1. manganese iridium silicide (Mn3IrSi) (P213): PET-OMat-S (machine-learned potential) ΔHf -0.32 eV atom⁻¹
2. kappa-phase Mo4Zr9O3: r²SCAN+D3(BJ)-ATM ΔHf -1.19 eV atom⁻¹
3. strontium indium oxide (Sr3In4O9) (R32): N12 ΔHf -1.95 eV atom⁻¹
4. lanthanum palladium platinum antimonide (La2Pd5Pt7Sb2) (Fmm2): rSCAN (remark: doubtful: it includes the strain energy of another functional's geometry) ΔHf -0.56 eV atom⁻¹
5. intermetallic Ca2Au3InGa4 (P-4m2): MS2 ΔHf -0.55 eV atom⁻¹
6. SnSi8C (Cm): MACE-MPA-0 (machine-learned potential) ΔHf 0.20 eV atom⁻¹
7. Ti3C2N (Immm): DFT (PBEsol) ΔHf -1.30 eV atom⁻¹
8. hafnium titanium bismuth phosphide (HfTi3Bi2P2) (P3m1): DFT (r2SCAN) ΔHf -0.87 eV atom⁻¹
9. Sc3AsTe2 (C2/c): r²SCAN-L (remark: doubtful: it includes the strain energy of another functional's geometry) ΔHf -1.34 eV atom⁻¹
10. yttrium iridium germanide (YIr4Ge6) (I-42m): hybrid DFT (HSE06) (remark: doubtful: it includes the strain energy of another functional's geometry) ΔHf -0.62 eV atom⁻¹
11. francium hafnium telluride (Fr4HfTe4) (I-42m): MS0 (remark: doubtful: it includes the strain energy of another functional's geometry) ΔHf -1.10 eV atom⁻¹
12. BaInAgSSe2 (Cmcm): DFT (r2SCAN) ΔHf -1.11 eV atom⁻¹